interface between Cu(111) and B-type pentoxide-type Nb2O5(111) by r²SCAN+rVV10 => interfacial separation 1.64 Å
interface between Ni(001) and olivine-type BeAl2O4(100) by r²SCAN+rVV10 => interfacial separation 1.66 Å
interface between Nb(110) and Zr-terminated orthorhombic perovskite-type CaZrO3(010) by r²SCAN+rVV10 => interfacial separation 2.10 Å
Ir(111) on BaWO4(101) (scheelite structure) by r²SCAN+rVV10 => interfacial separation 2.29 Å
interface between Rh(001) and scheelite-type CaWO4(001) by r²SCAN+rVV10 => interfacial separation 1.96 Å
Re(0001) on ZnO(10−10) (wurtzite structure) by r²SCAN+rVV10 => interfacial separation 1.41 Å
interface between Cr(110) and rhombohedral perovskite-type LaAlO3(10−10) by r²SCAN+rVV10 => interfacial separation 1.34 Å
Cu(111) on Sr-ended SrZrO3(101) (orthorhombic perovskite structure) by r²SCAN+rVV10 => interfacial separation 2.42 Å
interface between Ce(001) and rock salt-type ZrC(110) by r²SCAN+rVV10 => interfacial separation 2.12 Å
interface between La(111) and rhombohedral oxyfluoride-type YOF(0001) by r²SCAN+rVV10 => interfacial separation 2.50 Å
interface between RuAl(110) and HfO2(001) (baddeleyite type) by r²SCAN+rVV10 => interfacial separation 1.56 Å
Pb(001) on TiO2(001) (anatase structure) by r²SCAN+rVV10 => interfacial separation 1.63 Å
interface between Cr(110) and fluorite-type BaF2(111) by r²SCAN+rVV10 => interfacial separation 1.88 Å
Cd(0001) on ZnF2(100) (rutile structure) by r²SCAN+rVV10 => interfacial separation 2.71 Å
interface between Ru(0001) and lithiophosphate-type Li3PO4(010) by r²SCAN+rVV10 => interfacial separation 2.38 Å
interface between Al3Sc(111) and fluorite-type SrF2(111) by r²SCAN+rVV10 => interfacial separation 2.05 Å